Computed values

## BiTeI (space group P3m1), sheet, 3 layers
HSE06@PBE results
remark: doubtful
electron affinity: 4.79 eV